Calculated properties

Calculations on ScAlO3 (scandium aluminate) (Cm, no. 8) with DFT-LDA (remark: doubtful: it includes the strain energy of another functional's geometry) yield a formation energy from the elements of -3.69 eV per atom.